Calculations on a Zn atom (neighbours O at 1.91, 1.95, 1.98 and 2.02 Å; H at 1.76 Å; nearest metal Zn at 2.89 Å; 1.76 Å from the defect) at interstitial H (charge 0; as H on metal; nearest metals Zn at 1.8 Å, Zn at 2.4 Å, Ga at 2.4 Å, In at 2.5 Å and In at 2.9 Å) in non-crystalline InGaZnO₄ with DFT (r2SCAN) (remark: a learned potential made the glass; the isotropic part lacks core polarization; this form is never the stable one in HSE06) yield an isotropic ⁶⁷Zn hyperfine coupling constant of -57.2 MHz, a zinc-67 principal hyperfine parameter A of smallest magnitude of -39.3 MHz, an intermediate-magnitude ⁶⁷Zn A-tensor principal component of -59.5 MHz and a principal ⁶⁷Zn hyperfine coupling constant of largest magnitude of -72.7 MHz.
Calculations on Se segregated at the Σ9 (221)[1-10] symmetric tilt grain boundary in fcc Cu (replacing the least crowded copper atom, one solute atom for every 0.77 nm²) with DFT (r2SCAN) (remark: this method missed its lab check) yield a segregation energy ΔE_seg from a bulk Cu substitutional site (negative if bound) of -0.48 eV.
Calculations on MgO (rock salt) ((111) epitaxial film at a biaxial misfit strain of +2%, R-3m phase, pseudocubic axes chosen so that a ≤ b ≤ c) with DFT (PBEsol) (remark: not checked against measurements) yield a unit-cell dimension a of 4.257 Å, a lattice parameter b of 4.257 Å, a c of 4.257 Å, a formula-unit volume of 19.28 Å³ and a maximum lattice angle deviation from 90° of 1.0 degrees.
Calculations on AlH(Me-amd) adsorbed on Al/Ni-terminated NiAl(110) (Me-amd: N,N'-dimethylacetamidinate) with rev-vdW-DF2 yield a total net Bader charge summed over the adsorbate atoms of 0.71 e, a work function change upon adsorption at one adsorbate per 0.94 nm² of -1.65 eV and a largest harmonic frequency of the adsorbed species of 3053 cm⁻¹.
Calculations on the aqueous conversion of [La(C2H4O7P2)(H2O)5]⁻ (distorted dodecahedral, singlet, ligand bound by 3 phosphoryl O, protonated at alcohol O) to [La(C2H4O7P2)(H2O)4]⁻ (pentagonal bipyramidal, singlet, ligand bound by 3 phosphoryl O, protonated at alcohol O) (balanced by liquid water; ligand, in any protonation state: 1-hydroxyethane-1,1-diphosphonate) with r2SCAN-D4/SMD//B3LYP-D4 with no outer waters (remark: not checked against measurements) yield a standard ΔG at 25 °C of -6.4 kJ mol⁻¹.
With DFT (PBEsol), we obtain for Co/graphene (single adatom) (no reaction with the surface) (remark: the same calculation in r2SCAN+rVV10 missed its lab check) an atomic binding energy to the surface, referenced to the atom in vacuum (positive if bound) of 1.77 eV.
Calculations on the reaction N-H* + Si3H8 → N-SiH2(SiH3)* + SiH4 on amorphous Si₂N₂O surface terminated with 1.7 NH₂, 3.4 OH and 3.4 NH groups per nm² (supercell area 1.18 nm², p_gas = 10 Pa) with transition-state theory on r2SCAN+rVV10 (remark: this method missed its lab check on sticking probabilities; its edge-sharing tetrahedra may be unusually reactive; one patch of a glass that a learned potential made; the slab has a lower form; with estimated vibrations) yield a log10 of the attempt frequency for reaction from the adsorbed state in s⁻¹ at 250 °C of 11.9 and a log10 of the surface reaction rate constant relative to the adsorbed state, k in s⁻¹, T = 250 °C of -4.3.
With ωB97M-V/C-PCM//B3LYP-D4, we obtain for the aqueous cleavage of the Sn-O bond of Sn(OH)3-OGa(OH)2(H2O) (a cluster model of an oxide of In, Ga, Zn or Sn, such as IGZO or ITO) by oxalic acid (3 additional explicit water molecules, 1 M etchant, pathway in which the metal first binds the incoming group) (remark: this method missed its lab check; the change with temperature is unreliable; the metal has fewer neighbors than in many solids, so may react far more easily than its film; the metal may hold too few waters; ωB97M-V's barriers on metals are below measured ones; forms with a further bridge, which can be much lower, were left out) a log10 k (Eyring, per bond, k in s⁻¹, 80 °C, 1 M etchant) of 3.4.
Calculations on interstitial O in amorphous In-Ga-Zn oxide (In:Ga:Zn = 10:1:1) (at a site where it rests at charge 0 as a peroxide ion, with O bonded to In at 2.29 Å, In at 2.37 Å, and O bonded to Zn at 2.07 Å, In at 2.18 Å, In at 2.30 Å) with DD-PBE0 (remark: a learned potential made the glass; not checked against measurements, and a related check on crystals missed; one site in one model) yield an Ec − ε(0/2-) of 0.95 eV and an ε(0/2-) − Ev of 1.81 eV.
With B2GP-PLYP-D3(BJ)//ωB97X-D3(BJ), we obtain for the gas-phase dissociation Ga(O)Me → GaMe + O (remark: not checked against measurements) a bond dissociation energy at 0 K of 4.48 eV.
With RPBE//rev-vdW-DF2, we obtain for CO on Si-terminated C54-TiSi₂(111) (remark: the same calculation in rev-vdW-DF2 missed its lab check on binding energies) a ΔG_ads (harmonic approximation, 200 °C, 10 Pa) of 0.26 eV, a ΔG_ads (harmonic approximation, 300 °C, 10 Pa) of 0.49 eV and a ΔG_ads (harmonic approximation, 400 °C, 10 Pa) of 0.72 eV.
Calculations on the reaction [C2H5O]* + Hf(NEtMe)4 → NEtMe* + [C2H5O]Hf(NEtMe)3 (Hf(NEtMe)4 = tetrakis(ethylmethylamido)hafnium) at a full inhibitor layer of ethanol (bound by EtOH → C2H5O* + ½ H2; 5.7 per nm²) on clean Ru(0001) surface (1.57 nm² of surface per supercell) with rev-vdW-DF2//r2SCAN+rVV10 (remark: not checked against measurements) yield a ΔE_rxn (separated reactants → adsorbed products) of -0.55 eV.
Calculations on a C atom (bonded to H, N and C; one of 2 alike) of intact adsorbed pyridine on bare CoSi₂(111) slab whose topmost trilayer is Si–Co–Si (θ = 0.91 nm⁻²) with r2SCAN ΔSCF on r2SCAN+rVV10 geometries (remark: not checked against measurements) yield a core-level C 1s binding-energy shift (relative to C bonded to H, N and C in gaseous pyridine, after adding the adsorbate-free surface's work function) of -0.87 eV, an initial-state part of the C 1s shift (relative to C bonded to H, N and C in gaseous pyridine, after adding the adsorbate-free surface's work function) of 2.37 eV and a final-state (screening) part of the C 1s shift (relative to C bonded to H, N and C in gaseous pyridine, after adding the adsorbate-free surface's work function) of -3.24 eV.
Calculations on the reaction Si* + F* + HCOOH(g) → Si(HCOO)* + HF(g) at a top Si atom (originally bonded to 3 N and 1 F) on Si₃N₄(0001) (beta phase) with surface concentrations of 6.0 × 10¹⁴ F/cm² and 6.0 × 10¹⁴ NH/cm² (periodic surface cell, 1.50 nm² in area) with rev-vdW-DF2//r2SCAN+rVV10 (remark: not checked against measurements) yield a ΔE_uptake of the ligand of 0.64 eV.
Calculations on the In⁻ + SiH₃ channel in DEA to In(SiH₃) in the gas phase with CCSD(T)//ωB97X-D3(BJ) (remark: not checked against measurements; an atom's spin-orbit lowering may be too small) yield a 0 K thermochemical limit for the reaction of 1.72 eV.
Calculations on polar orthorhombic (Pca21) ZrO₂ with 6.25% Ce on the cation sites, the dopants filling adjacent cation planes in turn, normal to the b axis (σ = 0, Zr₃₀Ce₂O₆₄ simulation cell, monodomain, direction 1 = longest axis, direction 3 = +P defined from the fluorite structure) with r2SCAN+rVV10 (remark: not checked against measurements) yield a stiffness matrix element C11 of 364 GPa, a stiffness matrix element C22 of 380 GPa, a stiffness matrix element C33 of 364 GPa, a stiffness matrix element C23 of 126 GPa, a stiffness matrix element C13 of 110 GPa and a stiffness matrix element C12 of 146 GPa.
Calculations on Mo(C₆H₆)₂ adsorbed on α-cristobalite SiO₂(101) with 4.9 × 10¹⁴ single silanols per cm² (molecular adsorbate, areal density 0.61 nm⁻²) with ωB97M-V//r2SCAN+rVV10 (remark: the same calculation in r2SCAN+rVV10 missed its lab check) yield an adsorption energy (negative if bound) of -0.91 eV.
Calculations on a free-standing HfO₂ slab (parent phase: tetragonal P42/nmc, orientation: (101), cation layers: 6) (indexing cell: 3.6 × 3.6 × 5.2 Å, surfaces: bare, defects per 45 Å² cell: 2 Dy_Hf and 1 V_O, dopant position: second cation layer) with PBEsol on r2SCAN+rVV10 geometries (remark: the same calculation in r2SCAN+rVV10 missed its lab check; the doped film is only metastable; the doped film is only metastable with the dopants in the middle) yield a segregation energy from the film's middle (negative if favorable) of -0.475 eV per Dy.
Calculations on the etch step *ZrF5 + *O + HF(g) + H2O(g) → *ZrF5-F + *O-H + H2O(g) (HF splitting its H-F bond over ZrF5 and O, with H2O as the proton's relay) on fluorinated monoclinic ZrO2(-111), with 18.0 F per nm² (1.33 nm² cell) with r2SCAN+rVV10 (remark: not checked against measurements; a barrierless path may exist; a higher saddle may lie on the way; other bonds change too; the saddle covers only a later part of the step; the saddle may be that of another motion; the surface is metastable, as it has a lower form) yield a barrier height measured from the initial state of the reaction path of 1.07 eV, a transition-state energy vs. reactants at infinite separation of -0.87 eV and an overall activation barrier including product desorption (maximum energy increase from any state to a subsequent one) of 1.93 eV.
With DFT (r2SCAN), we obtain for R3m InGaZnO₄ with 25% of the Zn atoms replaced by Lu (3.1×10²¹ cm⁻³) (ordered uncharged dopants in a crystal with separate gallium and zinc layers, r2SCAN-optimized lattice of the undoped material, spin-orbit effects ignored) (remark: not checked against measurements) a ratio of doped to pristine band group velocity at the Fermi level, with supercell folding corrected for of 1, a Bloch character of the unfolded band at the Fermi energy of 97 %, a Lu-derived fraction of the band at the Fermi level EF of 2.0 % and a wavefunction weight of the undoped band on the replaced atom at kF of 1.9 %.
Calculations on gaseous Ru(allyl)(CO) (name: (allyl)(carbonyl)ruthenium) with ωB97X-D3(BJ) yield a shortest center-to-ligand Ru-C distance of 1.878 Å, a longest Ru(center)–C(ligand) distance of 2.229 Å and a C-Ru-allyl angle of 129 degrees.
With ωB97M-V/C-PCM//B3LYP-D4, we obtain for the reaction in which HF₂⁻, accompanied by NH₄⁺, splits the Si–N bond of the silicon nitride model fragment Si(NH₂)₂(OH)-NHSiH₃ in an aqueous medium (associative mechanism, 3 additional explicit waters, preformed etchant complex at 1 mol/L) (remark: this method missed its lab check; the change with temperature is unreliable; probably overstates the barrier, as another protonated group would leave first; ωB97M-V's Si-N barriers are far below those from measured etch rates) a log10 of the Eyring rate constant per bond (s⁻¹) at 80 °C and 1 M preassociated etchant of 5.7.
With rev-vdW-DF2, we obtain for a 2-atom Ru cluster on chlorinated monoclinic HfO2(-111), with 2.3 terminal Cl and 6.9 bridging Cl per nm² (lowest-energy configuration found, surface reaction allowed) (remark: the same calculation in r2SCAN+rVV10 missed its lab check; may include a change of the surface itself; it reacts with the surface, and a lower structure may well be missing) an island binding energy per atom with respect to well-separated adatoms (> 0 if bound) of 0.08 eV, a ΔE per atom relative to bulk metal of 2.95 eV and a mean adsorption energy per atom relative to free atoms (positive = exothermic) of 4.21 eV.
Calculations on the gas-phase reaction Sb(OEt)3 → SbH(OEt)2 + MeCHO with transition-state theory on ωB97M-V//PBE0-D3(BJ) (remark: not checked against measurements) yield a base-10 logarithm of the high-pressure limiting rate constant (in s⁻¹) at 200 °C of -7.9, a base-10 logarithm of the high-pressure limiting rate constant (in s⁻¹) at 300 °C of -4.3 and a base-10 logarithm of the high-pressure limiting rate constant (in s⁻¹) at 400 °C of -1.7.
Calculations on ferroelectric Pca21 Hf₀.₅Zr₀.₅O₂ with the Y_Hf–V_O pair at a head-to-tail 90° (011) domain wall (a twin that exchanges b and c, by the operation (a,c,b), cations ordered in planes that alternate along a, charge +1, defect at (0, 0, 0) and (0.25, -0.25, -0.25) of the non-polar parent's cell, 3-fold O site, one defect per 75 Å² of wall, wall moving with oxygen staying in its cation tetrahedron) with PBEsol on r2SCAN+rVV10 geometries (remark: not checked against measurements) yield a domain-wall propagation barrier in the absence of the defect, at equal wall area of 0.068 eV.
With HISS, we obtain for an O vacancy near the interface of monoclinic HfO₂(001) on amorphous SiO₂ (0.2 Å into the monoclinic HfO2 from interface 1, at a site bonded to 2 Hf + 1 Si, Fermi level at the VBM of monoclinic HfO2, against O2 molecules) (remark: one site in one model; not checked against measurements) a defect formation energy in charge state +1 of 2.64 eV, a defect formation energy in charge state 0 of 5.94 eV, a defect formation energy in charge state -1 of 11.96 eV and a defect formation energy in charge state -2 of 18.25 eV.
Calculations on the reactant complex of the gas-phase abstraction Rh(acac)(cod) + H → Rh(cyclo[CH2CH2CHCHCH2CHCHCH])(acac) + H2 (doublet; acac: acetylacetonate, cod: 1,5-cyclooctadiene) with ωB97X-D3(BJ) yield an entropy change from the isolated reactants at 298 K and 1 bar of -84.5 J/(mol K), a length of the extra rhodium-hydrogen bond connecting the two reaction partners of 1.54 Å, a Mayer bond order for the additional inter-reactant Rh-H bond of 0.87, a net Hirshfeld charge on the first reactant moiety of 0.07 e and an integrated spin density on the atoms of reactant 1 of 0.99.
Calculations on the aqueous conversion of [Ba(HO2)(OH)(H2O)6] (distorted dodecahedral, singlet, ligand bound by 1 O, protonated at O) to [Ba(HO2)(OH)(H2O)5] (capped trigonal prismatic, singlet, ligand bound by 1 O, protonated at O) (balanced by liquid water; ligand, in any protonation state: peroxide) with ωB97M-V/SMD//B3LYP-D4 with no outer waters (remark: not checked against measurements) yield a standard ΔG at 25 °C of 7.4 kJ mol⁻¹.
Calculations on gaseous TiCl3 with ωB97X-D3(BJ) yield a dipole moment of 0.00 D.
With r2SCAN+rVV10 on rescaled PBEsol geometries, we obtain for the open step edge parallel to [11-2] between (111) terraces of NiSi₂ (fluorite-type, stepped (132) surface, no reconstruction, full Si-Ni-Si terrace termination, terrace width = 7.6 Å, step height = 1 layer, minimum-energy edge (PBEsol, mid-range μ), CN_min = 5 (Si), stoichiometric) (remark: this method missed its lab check) a formation energy per step-edge period of 1176 meV and a step energy per unit length of 178.6 meV/Å.
With r2SCAN+rVV10, we obtain for a Si atom (in Cl2HSi; bonded to H and 2 Cl, and to Ge of the surface) of reacted SiHCl3 (split into Cl2HSi (on Ge) and Cl (on Si)) on bare Si0.5Ge0.5(100), with buckled dimers (p(2×2)) (coverage 0.82 per nm²) (remark: one random arrangement of the alloy; other products may be lower) a d(Si–H) of 1.48 Å, a d(Si–Cl) of 2.06 Å, an adsorbate–surface Si–Ge bond length of 2.36 Å and a height above the topmost non-hydrogen atom of the adsorbate-free surface of 1.7 Å.
With r2SCAN+rVV10//PBE0-D3(BJ), we obtain for the gas-phase reaction Pt(CH3)2(CO)2 → Pt(CH3)2(CO) + CO (remark: not checked against measurements) a ΔH_rxn at 298 K of 156.4 kJ mol⁻¹.